Computed values

Q: What does SCAN0 give for Rb$_{2}$AsAgCl$_{6}$ in #225 (keeping the Rb$_{2}$ScAgCl$_{6}$ lattice)?
A: The calculated band gap is 2.93 eV.

Task: estimate the M05 result for ScAlB$_{2}$N$_{4}$ in #6.
Answer: calculated band gap 4.65 eV